{"formula": "amorphous HfO2 with 6.7 OH per nm²", "case": "reaction [C4H4N]* + HfCp(NMe2)3 → NMe2* + [C4H4N]Hf(C5H5)(NMe2)2 (HfCp(NMe2)3 = (cyclopentadienyl)tris(dimethylamido)hafnium) at a full inhibitor layer of pyrrole (bound by pyrrole + OH* → C4H4N* + H2O; 3.3 per nm²), less one molecule per cell,, 1.19 nm² cell", "xc": "ωB97M-V//r²SCAN+rVV10", "remark": "not checked against measurements; one patch of a glass that a learned potential made", "ΔE_rxn (separated reactants → adsorbed products) [eV]": -1.33, "ΔE, separated reactants → separated products [eV]": -0.02}
{"formula": "pristine am-InGaZnO4 surface", "case": "surface O atom (bonded to Ga, Zn and In, and to In of the adsorbate; 1.8 Å below the adsorbate-free surface's top heavy atom) beside intact adsorbed InCl3, at a coverage of 0.86/nm²", "xc": "r²SCAN on r²SCAN+rVV10 geometries", "remark": "one small patch, and a learned potential made the glass", "net Bader charge of the oxygen atom in the ground state [e]": -1.29, "Bader charge on O in the core-hole state, including the charge of the hole [e]": -0.81}
{"formula": "platinum adatom on free-standing monolayer hexagonal BN", "xc": "r²SCAN+rVV10 + spin-orbit coupling", "remark": "such values missed their lab check", "ε(+/0) − Ev [eV]": -0.34, "(+1/0) transition level referenced to vacuum [eV]": -6.38, "ε(0/-) − Ev [eV]": 3.39, "(0/-1) transition level referenced to vacuum [eV]": -2.65}
{"formula": "AlMe2(OiPr) adsorbed on fluorinated β-Ga2O3(010), with 2.9 terminal F and 8.7 bridging F per nm²", "case": "coverage 0.73 per nm², intact", "xc": "HSE06-D3//r²SCAN+rVV10", "remark": "not checked against measurements; counts from the monomer, though the vapour can be largely dimers; the surface is metastable, as it has a lower form; at best metastable, as a reacted form is lower in r2SCAN+rVV10; a bond of the surface opens", "E_ads (negative for stable adsorption) [eV]": -3.13}
{"formula": "initially bare MgO(100), after adsorbing 11.4 HCl per nm²", "case": "1.41 nm² cell", "xc": "r²SCAN+rVV10", "remark": "a rebuilt layer, which a real surface needn't reach; from a provisional projection", "mean ICOHP per H–O bond, added H with 1 O neighbours [eV]": -9.52, "⟨ICOBI⟩(H–O), added H, CN_O = 1": 0.77}
{"formula": "regular Si-Si bond with added 2 F near the interface of SiO2 on Si(001) (model 2)", "case": "Si side of interface 1, d = 1.9 Å", "xc": "HSE06", "remark": "one site in one model; a metastable level; the defect moves or rebonds away from this site; this method missed its lab check", "ε(+2/+1) − E_VBM, Si [eV]": 0.85}
{"formula": "wz-GaN:Ca,Ta with 33.3% Ca and 16.7% Ta as percentages of all cation sites", "case": "stress-free, Ga24Ca16Ta8N48 SQS supercell, one configuration", "xc": "r²SCAN+rVV10", "remark": "not checked against measurements", "longitudinal wave velocity along the c axis at constant electric displacement [km s⁻¹]": 4.38}
{"formula": "low-k organosilicate glass (SiCOH) with a 1:3 CH3:Si ratio (Si30C10O55H30 supercell)", "case": "one triplet O2 molecule", "xc": "transition-state theory on rev-vdW-DF2 on r²SCAN+rVV10 geometries", "remark": "not checked against measurements; the glass is a bond-switching model; the search can miss sites where the gas takes an electron or reacts; uncertain by an order of magnitude or more; a real film may be far more permeable; in some cells what the saddle joins is unconfirmed, or the top is approximate, as no saddle converged", "log10 P (P in mol m⁻¹ s⁻¹ Pa⁻¹, dilute gas, 25 °C, median of 5 cells)": -21.4, "log10 P (P in mol m⁻¹ s⁻¹ Pa⁻¹, dilute gas, 200 °C, median of 5 cells)": -18.9, "log10 P (P in mol m⁻¹ s⁻¹ Pa⁻¹, dilute gas, 400 °C, median of 5 cells)": -17.5}
{"formula": "gas-phase ion-pair formation e⁻ + ZrCpH2 → ZrH2⁺ + Cp⁻ + e⁻", "xc": "B2GP-PLYP-D3(BJ)//ωB97X-D3(BJ)", "remark": "not checked against measurements", "thermochemical threshold Eth(0 K) [eV]": 9.98}
{"formula": "IrAl", "sg": "Pm-3m", "case": "Si-on-Ir substitution", "xc": "r²SCAN + defect scattering theory", "remark": "not checked against measurements; spin-orbit coupling would change it", "dρ_0/dc (c → 0) [μΩ cm per at.%]": 39.3}
{"formula": "CH2_ads on platinum (111)", "xc": "r²SCAN+rVV10//rev-vdW-DF2", "remark": "the same calculation in rev-vdW-DF2 missed its lab check", "ΔEf [CH4(g)/H2(g) reference] [eV]": 0.69}
{"formula": "Mo5Si3", "sg": "I4/mcm", "case": "Si vacancy, site of multiplicity 8 and symmetry m.2m", "xc": "r2SCAN", "defect relaxation volume (128-site supercell) [Å^3]": -5.0}
{"formula": "SnO2 (P42/mnm) with H on 1.56% of the O sites (8.6×10²⁰ cm⁻³)", "case": "periodic array of neutral dopants, at the undoped r2SCAN lattice, no spin-orbit coupling", "xc": "HSE06 on r²SCAN geometries", "remark": "this method missed its lab check", "m*_opt ∥ c (undoped host, rigid bands, same n) [m₀]": 0.316, "m_opt,⊥c (undoped host, RBA, matched electron concentration) [m₀]": 0.389}
{"formula": "the gas-phase reaction WO2F2 → WO2F + F", "xc": "a collision-limit estimate on r²SCAN-D4//PBE0-D3(BJ)", "remark": "not checked against measurements", "log10 k∞ (s⁻¹), upper bound, 200 °C": -47.5, "log10 k∞ (s⁻¹), upper bound, 300 °C": -36.1, "log10 k∞ (s⁻¹), upper bound, 400 °C": -28.1}
{"formula": "Y3Ag3Ga8", "sg": "Immm", "case": "r2SCAN structure, axes a < b < c", "xc": "LAK", "a-axis ρ₀λ figure of merit in the constant-mean-free-path approximation [×10⁻¹⁶ Ω m²]": 27.5, "ρ₀λ product along b (constant mean free path approximation) [×10⁻¹⁶ Ω m²]": 50.5, "ρλ along the c axis at constant λ [×10⁻¹⁶ Ω m²]": 29.1, "resistivity × mean free path (constant MFP, based on direction-averaged conductivity) [×10⁻¹⁶ Ω m²]": 33.1}
{"formula": "tantalum(III) nitride (TaN)", "sg": "P-6m2", "case": "Al randomly substituted for Ta, defect-to-lattice-site ratio 11.8:100, corresponding to 24% of the tantalum positions", "xc": "PBEsol", "N(EF) [states/(eV atom)]": 0.29}
{"formula": "iridium (Ir)", "sg": "Fm-3m", "case": "La_Ir at the (111) CTB", "xc": "r2SCAN", "remark": "this method missed its lab check; the reference site may not be converged", "Δγ per 1% of sites (dilute random solution estimate) [mJ/m²]": -9.8}
{"formula": "the reaction Ni(C2H5)Cl* + H* → NiCl* + C2H6* on Al/Ni-terminated NiAl(110)", "xc": "rev-vdW-DF2", "remark": "the saddle is only one stage's, and another may be higher; DFT didn't follow the whole path", "transition-state Ni–C bond length for the bond being broken [Å]": 2.02, "C-H bond length in the transition state (forming bond) [Å]": 1.61, "magnitude of the imaginary frequency at the transition state in the rigid-slab approximation [cm⁻¹]": 510, "net charge on the adsorbate at the saddle point (Bader partitioning) [e]": -0.77, "ZPE(TS) − ZPE(reactant state) [eV]": 0.03}
{"formula": "Cl on O's site in amorphous In-Ga-Zn oxide (In:Ga:Zn = 2:3:1)", "case": "at an O site originally bonded to Ga at 1.83 Å, In at 2.01 Å, In at 2.33 Å, Fermi level at the conduction band minimum, against ½Cl2 and ½O2", "xc": "r2SCAN", "remark": "a learned potential made the glass; not checked against measurements; one site in one model", "E^f (q = +1) [eV]": 2.07}
{"formula": "the gas-phase dissociative ionization e⁻ + ZnEtPh → ZnPh + C2H5⁺ + 2 e⁻", "xc": "B2GP-PLYP-D3(BJ)//ωB97X-D3(BJ)", "remark": "not checked against measurements", "thermochemical threshold Eth(0 K) [eV]": 10.90}
{"formula": "amorphous Al2O3 film surface with an areal OH density of 7.2/nm²", "case": "reaction [C5H7O2]* + Mo(NMe2)4 → NMe2* + [C5H7O2]Mo(NMe2)3* (Mo(NMe2)4 = tetrakis(dimethylamido)molybdenum) at a full inhibitor layer of acetylacetone (enol) (bound by Hacac + OH* → C5H7O2* + H2O; 3.6 per nm²), A = 1.11 nm², P = 10 Pa", "xc": "transition-state theory on rev-vdW-DF2//r²SCAN+rVV10", "remark": "not checked against measurements; a higher saddle may lie on the way; from a constrained structure, not a true saddle; in the adsorbed product the ligand only bridges to the surface; one patch of a glass that a learned potential made; the product can fall back, so it assumes a further step that takes 1 s; the slab has a lower form; with estimated vibrations", "log10 of the site-normalized net reaction rate in s⁻¹ at 150 °C, with competing channels neglected": -36.4, "log10 of the site-normalized net reaction rate in s⁻¹ at 250 °C, with competing channels neglected": -32.9, "log10 of the site-normalized net reaction rate in s⁻¹ at 350 °C, with competing channels neglected": -30.6}
{"formula": "gas-phase ligand-exchange reaction SnCl4 + SiH3N(CH3)2 → Sn(N(CH3)2)Cl3 + SiH3Cl", "xc": "transition-state theory with Eckart tunneling on PW6B95-D3(BJ)//ωB97X-D3(BJ)", "remark": "not checked against measurements", "log10(k∞/cm³ molecule⁻¹ s⁻¹) at 100 °C": -20.5, "log10(k∞/cm³ molecule⁻¹ s⁻¹) at 200 °C": -19.5, "log10(k∞/cm³ molecule⁻¹ s⁻¹) at 300 °C": -18.8, "log10(k∞/cm³ molecule⁻¹ s⁻¹) at 400 °C": -18.3}
{"formula": "S-covered Mo(110) at a coverage of 14.3 S atoms/nm², starting from the clean surface", "case": "reaction 1/2 S2(g) → S(surface), in-plane supercell area: 0.84 nm2", "xc": "r²SCAN+rVV10", "remark": "this method missed its lab check; a rebuilt layer, which a real surface needn't reach", "coverage-averaged reaction energy, 0 → this coverage [eV]": -2.67, "average reaction energy from 10.7 per nm² to this coverage [eV]": -0.99}
{"formula": "ZrCl4 on amorphous Si3N4 bearing NH2 and NH at 4.3 and 4.3 per nm², respectively", "case": "coverage 0.86 × 10¹⁴ cm⁻², molecular state", "xc": "RPBE-D3//r²SCAN+rVV10", "remark": "not checked against measurements; one small patch, and a learned potential made the glass; the surface is metastable, as it has a lower form", "E_ads (negative for stable adsorption) [eV]": -1.86}
{"formula": "oxygen ingress at the (111) face of rhodium", "case": "6 O adatoms per cell (10.6 per nm²), the least tightly bound one going from its lowest-energy absorbed state up to 2.15 Å deep to the lowest-energy one 2.15–4.3 Å deep, the rest staying on the surface", "xc": "r²SCAN+rVV10 + harmonic transition-state theory on rescaled rev-vdW-DF2 geometries and vibrations", "remark": "not checked against measurements; the slab may have a lower magnetic state", "lg(k/s⁻¹) at 200 °C": -9.3, "lg(k/s⁻¹) at 300 °C": -5.4, "lg(k/s⁻¹) at 400 °C": -2.6}
{"formula": "[Pt(C2H3N3)(OH)(H2O)2]+ in water", "case": "square planar, singlet, ligand bound by 1 ring N, protonated at ring N; ligand, in any protonation state: 1,2,4-triazole", "xc": "B3LYP-D4/C-PCM with no outer waters", "O–H distance for the bond involving the most positive hydrogen atom [Å]": 0.974, "zero-point energy (ZPE) [kJ mol⁻¹]": 332.2, "coordination number of platinum": 4}
{"formula": "gaseous ClF5", "case": "name: chlorine pentafluoride", "xc": "B2GP-PLYP-D3(BJ)//ωB97X-D3(BJ)", "remark": "not checked against measurements", "vertical ionisation energy (VIE) [eV]": 13.48, "adiabatic IP [eV]": 12.74, "vertical first electron affinity [eV]": 1.29, "EA_ad [eV]": 4.10, "vertical detachment energy (VDE) of the anion [eV]": 6.56}
{"formula": "amorphous indium gallium zinc oxide with an atomic ratio of In:Ga:Zn = 2:1:1", "case": "Zn atom (bonded to 5 O at 1.98 to 2.20 Å), quenched structure 4, no defects", "xc": "r²SCAN with semicore states", "remark": "such values missed their lab check; a learned potential made the glass", "⁶⁷Zn quadrupole coupling C_Q (eQV_zz/h) [MHz]": -19.7}
{"formula": "acetic acid adsorbed on α-quartz SiO2(0001) with 9.7 geminal silanols per nm²", "case": "coverage 0.70 per nm², intact", "xc": "RPA+rSE@PBEsol//r²SCAN+rVV10", "remark": "the same calculation in CCSD(T)-corrected RPA+rSE missed its lab check", "E_ads (negative for stable adsorption) [eV]": -0.66}
{"formula": "rutile germanium oxide", "case": "N-on-O substitution adjacent to a vacancy on the O sublattice, charge +2, spin 1/2, about C2v symmetry, nucleus: Ge with 4 O at 1.76 to 1.88 Å and 1 N at 1.86 Å, 1.86 Å from the atom with the most spin, mean of 2 alike", "xc": "DD-PBE0 on HSE06 geometries", "remark": "the isotropic part lacks core polarization", "⁷³Ge Fermi contact hyperfine interaction [MHz]": 22.3, "uniaxial part (A∥ − A_iso)/2 of the Ge-73 hyperfine tensor [MHz]": 0.49}
{"formula": "gas-phase fragmentation of the SiH(OH)⁻ anion to SiH⁻ and neutral OH", "xc": "ωB97M-V//ωB97X-D3(BJ)", "remark": "not checked against measurements", "D(0 K) [eV]": 4.27}
{"formula": "Y-doped polar orthorhombic Hf0.5Zr0.5O2 (Pca2₁) with Y on 6.25% of cation sites and charge-compensating vacancies on 1.56% of O sites", "case": "film orientation (111), biaxial strain -1%, one Hf15Zr15Y2O63 SQS, switching path: uniform, via tetragonal", "xc": "r2SCAN", "remark": "not checked against measurements; probably an upper bound", "energy barrier to polarisation reversal, ΔEb [meV per formula unit]": 49.1}